Computed values

We ran r2SCAN+rVV10 on a Fe atom occupying a B lattice site in zinc-blende BAs (site fraction 1/27) and found that its substitution energy is 2.7 eV. When In substituting for Si (9-fold site) in LaNi6Si4 (P-6m2) (1 in 12) is calculated with r2SCAN+rVV10, the substitution energy is 1.9 eV. We ran GGA-PBEsol on a Bi atom occupying a Mg lattice site in F2 Mg1 (Pbcn) (site fraction 1/8) and found that its substitution energy is 6.9 eV. When a Cr atom occupying a Mo lattice site (site 1 of 2) in Mo3 Nb4 W1 (P4/mmm) (site fraction 1/12) is calculated with r2SCAN+rVV10, the substitution energy is 0.8 eV. When a Pb atom occupying a Ga lattice site (site 1 of 4) in B1 Ga4 In1 P6 (P1) (site fraction 1/8) is calculated with GGA-PBEsol, the substitution energy is 2.0 eV. We ran GGA-PBEsol on an In atom occupying a Si lattice site (6-fold site) in Ge1 N8 Si3 Sn2 (C2/m) (site fraction 1/6) and found that its substitution energy is 3.8 eV. When a B atom occupying a Si lattice site in Ge1 Si2 Sn1 (Fmm2) (site fraction 1/16) is calculated with MS1 (remark: doubtful: it includes the strain energy of another functional's geometry), the substitution energy is 0.9 eV. We ran r²SCAN on a Rh atom occupying a Co lattice site in L12 TiCo3 (Pm-3m) (site fraction 1/24) (remark: doubtful) and found that its substitution energy is -0.8 eV. When Cd substituting for Ga (site 7 of 7) in Ga7P2As3Sb2 (P1) (1 in 14) is calculated with PBEsol+D3(BJ) (remark: doubtful: it includes the strain energy of another functional's geometry), the substitution energy is 0.9 eV. We ran SevenNet-l3i5+D3(BJ) (machine-learned potential) on an Er atom occupying an Al lattice site in Al1 As6 Ga2 In3 (Pm) (site fraction 1/4) and found that its substitution energy is -0.6 eV. When an As atom occupying a Si lattice site in half-Heusler LiAlSi (site fraction 1/16) is calculated with GGA-PBEsol, the substitution energy is -0.4 eV. We ran GGA-PBEsol on a Ge atom occupying a Fe lattice site in B2 FeSi (site fraction 1/16) and found that its substitution energy is 5.0 eV.